First-principles data

Na2PtO2 (Immm)
functional: DFT (r2SCAN)
electron effective mass: 0.99 m0